Computed values

| Compound | Space group | Method | Remark | Result |
|---|---|---|---|---|
| Y5AsSb4 | I4/mmm | DFT (PBEsol) | without LO-TO splitting | highest phonon wavenumber at q = 0 (without LO–TO splitting) 196 cm^-1 |
| SrPdGe3 | I4mm | N12 | - | formation enthalpy -0.54 eV per atom |